First-principles data

Crystal, System, Theory, Remark, Result
unimolecular decomposition of SeO2(OH)2(g) to SeO(OH)2(g) and O(g), -, B2GP-PLYP-D3(BJ)//ωB97X-D3(BJ), not checked against measurements, energy required to break the bond at T = 0 K 2.41 eV
fcc Cu(110) capped with a thin melt-quenched Cu2O layer, "layer of 39 atoms per nm², mean of 2 samples, 108 Å² surface cell", r²SCAN, not checked against measurements; a learned potential made the layer, k∥-conserving fraction of electron reflection 0.35; interband reflection probability of electrons 0.00
"SiH2Br/C54-TiSi2(131) (Si/Ti-terminated, axis convention a < b < c)", -, rev-vdW-DF2, -, q_ads (Bader) -0.69 e; adsorption-induced work function shift Δφ for a surface area of 1.11 nm² per adsorbate 0.28 eV; highest adsorbate normal-mode frequency (harmonic approximation) 2084 1/cm
amorphous HfO2 with 6.7×10¹⁴ OH/cm², "reaction O-H* + Hf(NMe2)4 → O-Hf(NMe2)3* + HNMe2 (Hf(NMe2)4 = tetrakis(dimethylamido)hafnium) at a full inhibitor layer of benzenethiol (bound by PhSH + OH* → C6H5S* + H2O; 4.2 per nm²), 1.19 nm² cell", r2SCAN+rVV10, "not checked against measurements; from a constrained structure, not a true saddle; one patch of a glass that a learned potential made", "ETS − E(separated reactants) 2.27 eV; reaction barrier from the adsorbed state 3.02 eV; TS energy on the inhibited surface relative to that on the uninhibited surface, each at its best site 4.33 eV"
"4-methylamino-3-penten-2-one adsorbed on hydroxylated α-Al2O3(0001), with 15.3 bridging OH per nm²", "coverage 0.73 per nm², intact", r2SCAN+rVV10, -, adsorbate net charge from Bader analysis 0.02 e; adsorbate-induced shift of the vacuum level -0.05 eV
reaction RuCp2* → Ru(cyclo[CCHCHCHCH])(Cp)* + H* on Ru(0001), -, RPBE//rev-vdW-DF2, "the reactant is unbound in this method, so this means little", forward activation barrier from the adsorbed reactant 0.23 eV
β-gallia, "Hg(Ga), in its lowest form at each charge", r²SCAN, the supercell may bias an open shell's anisotropy; not checked against measurements, "∂E^f/∂ε_biax, (001) plane, tensile ε > 0, q = +1, EF = VBM -151 meV/%; linear coefficient of E_f(ε) for uniaxial stress in the [100] direction, ε > 0 in tension, charge state +1, εF at the VBM -14 meV/%"
Si-terminated IrSi(011) bearing a N(CH3)2 adlayer (axes b < a < c), 1.57 nm² cell, optB88-vdW//rev-vdW-DF2, "not checked against measurements; a forced packing, past saturation", "average formation energy per adsorbate at a coverage of 5.7 nm⁻², relative to gas-phase CH4, NH3 and H2 1.17 eV"